Simulation summary

Formula, Space group, Case, Method, Cell volume per atom [A^3/atom]
Pd2Pt2GeSi, Cm, -2.4% strain applied along the [010] axis, PET-MAD-S 1.6 (machine-learned potential), 15.8
Ru2CoPdSi8 (ruthenium cobalt palladium silicide), R3m, -, GGA-PBEsol, 14.4